DD-RSH-CAM with spin-orbit coupling gives Cd2O3H2 (P-3m1) a calculated bandgap energy of 3.53 eV.

RPBE against the same mixture gives NiAcSb (P63/mmc) (compare: mixture) a RPBE energy relative to the mixture of competing phases of 19 meV atom⁻¹.

r²SCAN gives Ir8Fe (I4/mmm) an atomic volume of 14.0 A^3/atom.

r2SCAN+rVV10 predicts that PbHClF2 (P21/m) has a ΔHf of -1.92 eV atom⁻¹.

r2SCAN+rVV10 gives Li3Au2I5 (C2221) a ΔHf of -0.80 eV atom⁻¹.

r2SCAN, averaged at 300 K predicts that LiSbO3 (R3c) has a ⟨mh*⟩ of 2.86 mₑ.

anisotropic Eliashberg theory in PBEsol predicts that CdPt5Sb (P4/mmm) has a Tc (aniso. Eliashberg) of 0.0 K.

HSE06 predicts that ThHgSbP (P3m1) has an atomic volume of 29.9 A^3/atom.

HSE06 gives SrGeS2 (P21/c) a calculated bandgap energy of 2.36 eV.

r2SCAN+rVV10, from the optical spectrum predicts that ZnYSi (P-6m2) (wavelength: 510, thickness: 10) has a Drude plasma frequency of 4.51 eV.

r2SCAN+rVV10 gives TlLiCl4 (I-4) a mass density of 3.69 g cm⁻³, an energy relative to competing phases of 51 meV atom⁻¹ and a cohesive energy of 2.82 eV atom⁻¹.

In the lab, PtGa (P213) shows a superconducting temperature of 1.74 K (B20). isotropic Eliashberg theory in PBEsol predicts that PtGa (P213) has a superconducting transition temperature from isotropic Eliashberg theory of 0.0 K.

HSE06 predicts that tungsten dioxydibromide (Cc) has a calculated lowest direct bandgap of 2.01 eV.

GGA-PBEsol predicts that Ni2ThSi2 (I4/mmm) has a ρph(300 K) along the most conductive axis of 11.67 μΩ-cm, a resistivity anisotropy ρ_max/ρ_min of 1.94, an electron-phonon resistivity at 77 K in the Ziman approximation of 2.72 μΩ-cm, a phonon-limited temperature coefficient of resistivity α (300 K) of 0.369 % per K, a Drude relaxation time at 300 K of 13.0 fs and a plasma frequency (PBEsol) of 4.67 eV.

GGA-PBEsol predicts that NbCrP (Pnma) has a ΔHf of -0.81 eV atom⁻¹.

r2SCAN+rVV10 predicts that MgBi2I2 (R-3m) has an atomic volume of 37.1 A^3/atom.

Experiment gives CaO (Fm-3m) a cohesive energy of 5.503 eV per atom (standard enthalpy of atomisation). Experiment gives CaO (cubic, Fm-3m) a density of 3.34 g/cm³ (298 K). r²SCAN gives calcium oxide (P63/mmc) a mass density of 3.36 g cm⁻³ and a cohesive energy of 5.52 eV atom⁻¹.

r2SCAN, of the electrons alone gives TeCl (C2/m) a birefringence δ of 0.989 and a refraction index of 2.826.

r²SCAN gives CdHg4Mg4Na2 (Ibam) a magnetic moment per atom of 0.00 μ_B/atom.

r2SCAN+rVV10 gives InTlCl2 (Fm-3m) a mass density of 5.98 g cm⁻³, an energy relative to competing phases of 50 meV atom⁻¹ and a cohesive energy of 2.99 eV atom⁻¹.

an independent-particle absorption spectrum (r2SCAN, shifted to HSE06's gap) predicts that silver ditungstate (P-1) has a birefringence Δn at 589 nm of 0.119, a refractive index n (λ = 589 nm) of 2.27 and a calculated blueshift of the optical absorption onset from the electronic band gap of 0.10 eV.

r2SCAN+rVV10 gives Ir4NdB4 (P42/n) (remark: 4f moments left out) a magnetic moment per atom of 0.00 μ_B/atom.

r²SCAN gives Rb2TaO4H (Cm) a mass density of 5.85 g cm⁻³, an energy relative to competing phases of 20 meV atom⁻¹ and a cohesive energy of 5.20 eV atom⁻¹.

DD-RSH-CAM with spin-orbit coupling predicts that Sn3NBr3 (P-6) has a calculated bandgap energy of 3.51 eV.

r²SCAN gives Li2SiN2 (I-42d) a mass density of 2.57 g cm⁻³, an energy relative to competing phases of 47 meV atom⁻¹ and a cohesive energy of 4.55 eV atom⁻¹.

HSE06 gives CsAuO (I4/mmm) a calculated bandgap energy of 2.47 eV.

HSE06 gives AlAc2LuO6 (Fm-3m) a calculated bandgap energy of 4.94 eV.

r²SCAN predicts that CoNbBaAs2 (I-4m2) has a largest atomic magnetic moment of 1.66 Bohr magnetons, a μ0M of 0.00 T, a magnitude of the spin polarisation P at the Fermi energy of 0.0 % and a ferromagnetic stabilization energy relative to the lowest competing magnetic order of -96.9 meV per magnetic atom.

r²SCAN predicts that YLu3B4 (P-6m2) has a ΔHf of -0.53 eV atom⁻¹.

r²SCAN gives SnNaP (P63mc) a ΔHf of -0.39 eV atom⁻¹.

r²SCAN gives RhTcLi4Si2 (R3m) a ΔHf of -0.45 eV atom⁻¹.

r2SCAN+rVV10 predicts that tin monosulfide (Cmc21) has a calculated Kane energy at the minimum direct band gap of 1.99 eV.